We ran rVV10 on an atomically thin sheet of ZrSe₂ (R3̄m, #166) (1 layer) and found that its effective mass of electrons is 0.38 mₑ.
When ordered In₀.₈Al₀.₂P₀.₈As₀.₂ (I4̄m2, #119) is calculated with HSE03, the effective mass of electrons is 0.10 mₑ.